Simulation summary

DFT-PBE run on B20 CoGe (P213), neutral Ge vacancy, 32-atom cell, Co-rich finished: formation energy = 1.2 eV
PET-OMat-S+D3(BJ) (machine-learned potential) run on trigonal WMoSSe3 (P3m1), neutral Se vacancy defect (site 2 of 3), 24 atoms per supercell, pure elements as reference finished: formation energy = 3.3 eV
PET-OMat-S+D3(BJ) (machine-learned potential) run on monoclinic Al4P3As (Cm), neutral Al vacancy defect (site 2 of 4), 32 atoms per supercell, pure elements as reference finished: formation energy = 5.4 eV
PET-OMat-S (machine-learned potential) run on monoclinic TiW7 (P2/m), neutral W vacancy defect (site 3 of 4), 32-atom host supercell, Ti-rich regime finished: formation energy = 3.6 eV